First-principles data

[rVV10] vanadium(IV) sulfide (space group R-3m), on the lattice of TaS2: total magnetic moment per atom = 0.3 μB/atom
[r²SCAN+D3(BJ)] CAsO3 (space group R-3m): atomic volume = 11 Å³/atom
[LDA] scandium orthotantalate (space group I-4m2): C13 = 131.2 GPa, C33 = 187.6 GPa, C44 = 26.08 GPa, ν (Hill average) = 0.371, polycrystalline longitudinal sound velocity = 6.363 km s⁻¹, polycrystalline shear wave velocity = 2.881 km s⁻¹
[r2SCAN] PbSi4C5 (space group I-4): Debye temperature (elastic) = 796.4 K
[HSE06] SrCaAuBi (space group F-43m): calculated E_gap = 0.4 eV
[HSE06] TaMo3 (space group Immm): calculated E_gap = 0.0 eV
[r2SCAN] Sr2GaBiO6 (space group C2/m), on the lattice of Sr2AuBiO6: wavenumber of the lowest-lying optical phonon at the Brillouin zone centre (negative if imaginary) = 74.86 cm^-1
[HSE06] Cs2CoRhS4 (space group Imm2): maximum local spin moment = 2.404 μB
[PET-OMat-S (machine-learned potential)] LaTaC2 (space group R-3m): K0 = 177 GPa
[r2SCAN] Zn2Ga2Sn2BiSb5 (space group C2): wavenumber of the lowest-lying optical phonon at the Brillouin zone centre (negative if imaginary) = 38.47 cm^-1
[PET-OMAD-S (machine-learned potential)] copper tetraiodomercurate (space group P-42m) (remark: without LO-TO splitting): maximum zone-center phonon frequency (no LO-TO splitting) = 151 cm^-1
[PET-MAD-S 1.6 (machine-learned potential)] Cu3TaS3Se (space group R3m): heat of formation = -0.7 eV/atom
[r2SCAN] GdIr2Ga2 (space group I4/mmm), +1% uniaxial strain along [001]: total magnetic moment per atom = 1.4 μB/atom
[HSE06] Sc3Se2S (space group Cmcm): calculated E_gap = 0.0 eV
[r2SCAN] Al5NAsP2Sb (space group Cm): largest normal-mode wavenumber at the simulation cell's Brillouin-zone center = 658.9 cm^-1, ΔH_mix relative to Al5NAs3Sb (Cm) and Al5NP3Sb (Cm) = 5.320 meV/atom
[mBEEF] HfZrZnIn (space group P4mm): atomic volume = 20 Å³/atom